MgZnO2 (Pmc21) with Ce on 3.12% of the Mg sites (6.6×10²⁰ cm⁻³), ordered alloy, periodic array of neutral dopants, at the undoped r2SCAN lattice, no spin-orbit coupling | LAK on r²SCAN geometries (remark: not checked against measurements) | mean energy of the second-lowest majority-spin Ce f level in the conduction band (above the valence band edge): 4.90 eV | bottom of the second-lowest majority-spin Ce f level in the conduction band (above the valence band edge): 4.02 eV | top of the second-lowest majority-spin Ce f level in the conduction band (above the valence band edge): 5.74 eV | filling of the second-lowest majority-spin Ce f level in the conduction band: 0.0 % | share on Ce of the second-lowest majority-spin Ce f level in the conduction band: 82 %
Zn2SnO4 (P4122) with Ce on 12.5% of the Zn sites (3.1×10²¹ cm⁻³), periodic array of neutral dopants, site beside 4 O, at the undoped r2SCAN lattice, no spin-orbit coupling | TASK on r²SCAN geometries (remark: not checked against measurements) | mean energy of the second-lowest majority-spin Ce f level in the conduction band (above the valence band edge): 4.95 eV | bottom of the second-lowest majority-spin Ce f level in the conduction band (above the valence band edge): 4.78 eV | top of the second-lowest majority-spin Ce f level in the conduction band (above the valence band edge): 4.98 eV | filling of the second-lowest majority-spin Ce f level in the conduction band: 0.0 % | share on Ce of the second-lowest majority-spin Ce f level in the conduction band: 84 %